Ba3WN4 (Pbca)
functional: MPB, on r²SCAN with the gap of HSE06
smallest distance between the centers of two waveguides for 532 nm light: 645 nm